Simulation summary

compound; symmetry; case; functional; result
TiPmO3Cl; C2/m; -; DFT (r2SCAN); lattice thermal conductivity in its best direction at 300 K by the Boltzmann equation in r2SCAN 3.18 W/(m K)
WNiCa2O6; P21/c; -; r2SCAN+U; "free path beyond which half of the heat is carried at 300 K by the Boltzmann equation in r2SCAN+U 33.4 nm; share of the heat-carrying phonons' scattering that is by four-phonon collisions at 300 K by the Boltzmann equation in r2SCAN+U 6.3 %; share of the lattice thermal conductivity in r2SCAN+U at 300 K that is left in grains of 50 nm 62 %"
Sn2Ti3O10; P-421m; -; DFT (r2SCAN); volume 11 Å³/atom
NiAs-type scandium monotelluride; -; -; DFT (PBEsol); "phonon-limited resistivity at 300 K along the best direction 34.37 μΩ cm; ratio of the highest to the lowest resistivity by direction 1.58; phonon-limited resistivity at 77 K by Ziman's formula 7.85 μΩ cm; rise of the phonon-limited resistivity with temperature at 300 K 0.357 % per K; Drude lifetime of the electrons at 300 K 10.3 fs; plasma energy in PBEsol 3.23 eV"
BiScS3; R3c; -; hybrid DFT (HSE06); energy of formation -1.2 eV/atom
Ga2BaAs2; P21/c; -; DFT (r2SCAN); "lattice thermal conductivity along a at 300 K by the Boltzmann equation in r2SCAN 1.92 W/(m K); lattice thermal conductivity along b at 300 K by the Boltzmann equation in r2SCAN 2.05 W/(m K); lattice thermal conductivity along c at 300 K by the Boltzmann equation in r2SCAN 2.56 W/(m K); free path beyond which half of the heat is carried at 300 K by the Boltzmann equation in r2SCAN 31.1 nm; mean lattice thermal conductivity with one isotope of each element at 300 K by the Boltzmann equation in r2SCAN 2.13 W/(m K); share of the heat-carrying phonons' scattering that is by four-phonon collisions at 300 K by the Boltzmann equation in r2SCAN 5.0 %"
Sr3(BO3)P; P63/mmc; -; r2SCAN+rVV10; bulk modulus 63 GPa
BeLi2SiS4; Pc; temperature: 300; Boltzmann equation in the hybrid HSE06; "mean lattice thermal conductivity in HSE06 at 300 K 13.4 W/(m K); lattice thermal conductivity in its worst direction at 300 K by the Boltzmann equation in HSE06 13.01 W/(m K); ratio of the best direction's lattice thermal conductivity to the worst's at 300 K by the Boltzmann equation in HSE06 1.06; mean width of the phonons, as a share of their frequency, at 300 K by the Boltzmann equation in HSE06 0.96 %; share of the lattice thermal conductivity that is tunnelling between modes at 300 K by the Boltzmann equation in HSE06 1.24 %"
VNiF6; R-3; -; DFT (r2SCAN); "shear modulus 34 GPa; Young's modulus 77 GPa"
orthorhombic AlPdY; -; -; DFT (r2SCAN); calculated band gap 0.0 eV
CdIn2SnAs4; I-42m; -; r2SCAN+rVV10; "density 5.63 g/cm³; energy above competing phases 1 meV/atom; cohesive energy 3.06 eV/atom"
CsSrSiO3(OH); P21; -; r2SCANh; net moment 0.0 μB/atom
Hf2ScN3; P-3m1; -; linear response in PBEsol; electron-phonon coupling λ 0.52
CaY2Ge4O12; Cmme; (041) surface; r2SCAN+rVV10; surface energy 1.4 J/m2
Ni3Zr3Sb4; I-43d; -; r2SCAN+rVV10; energy of formation -0.7 eV/atom
PbZr2Ce; Cmcm; -; DFT (r2SCAN); volume 28 Å³/atom